Computed values

[BEEF-vdW on rev-vdW-DF2 geometries] clean RuAl(110) surface, ordered monolayer of the phosphonic acid C11H25O3P (R-PO(OH)2 → RPO3H* + ½ H2, R = undecyl), coverage 3.99 molecules nm⁻², 1 per surface cell (remark: not checked against measurements; r2SCAN+rVV10's magnetism here may be an artefact): reaction energy per molecule (from the uncoated surface and the gas, negative if favourable) = -2.01 eV, work function of the uncoated surface = 4.90 eV